Simulation summary

| Formula | Case | Method | Remark | Result |
|---|---|---|---|---|
| all-amorphous Al2O3-on-InGaZnO4 stack | In atom (bonded to 1 H at 1.92 Å and 5 O at 2.06 to 2.40 Å; bonded to the added H; 6.3 Å into the amorphous InGaZnO4 from the interface) at an O vacancy with added 2 H (charge +2; 6.8 Å into the amorphous InGaZnO4 from the interface) in a stack | PBEsol ΔSCF on HSE06 geometries | atoms' shifts narrowly missed their lab check; one small model of the interface; includes a wider rearrangement of the stack; atoms move off their sites | In 3d core-level shift relative to the same atom in the defect-free structure 0.71 eV; initial-state term of ΔEB(In 3d) relative to the same atom in the defect-free model 0.82 eV; screening part of the defect-induced In 3d core-level shift (same atom, with vs. without the defect) -0.11 eV |
| all-amorphous HfO2-on-In2O3 stack | In atom (bonded to 6 O at 2.11 to 2.32 Å; 4.3 Å from the defect's centre; 2.1 Å into the amorphous In2O3 from the interface) at an In vacancy with added 3 H (charge +6; 3.0 Å into the amorphous In2O3 from the interface) in a stack | HSE06 ΔSCF | atoms' shifts narrowly missed their lab check; one small model of the interface; includes a wider rearrangement of the stack; an unsure alignment | In 3d core-level shift with respect to the mean binding energy in the interior of a-In2O3 without the defect 0.54 eV |
| amorphous In-Ga-Zn-O (In:Ga:Zn = 10:1:1) | In atom (with a share of the trapped electrons; neighbours O at 2.14, 2.15 and 2.26 Å; nearest metal In at 2.85 Å; 2.05 Å from the defect) at an O vacancy (charge 0; the missing O was bonded to 3 In and 1 Zn; nearest metals In at 2.1 Å, In at 2.1 Å, Zn at 2.6 Å, In at 2.9 Å and Zn at 3.7 Å) | LAK ΔSCF on r2SCAN geometries | not checked against measurements; a learned potential made the glass | ΔEB(In 3d) with respect to the pristine-film In average -0.01 eV |
| amorphous ternary oxide containing indium and zinc in a mole ratio of 5 to 1 | In atom (neighbours O at 2.08, 2.23, 2.24, 2.28 and 2.38 Å; H at 1.76 Å; nearest metal In at 3.06 Å; 1.76 Å from the defect) at interstitial H (charge -1; as H on metal; nearest metals In at 1.8 Å, In at 1.9 Å, In at 2.1 Å, Zn at 3.1 Å and In at 3.4 Å) | LAK ΔSCF on r2SCAN geometries | not checked against measurements; a learned potential made the glass; the structure isn't a minimum in HSE06; usually not the lowest form at this charge; without the cell's charged background, about 0.2 eV higher per unit of positive charge | ΔEB(In 3d) with respect to the pristine-film In average 0.20 eV |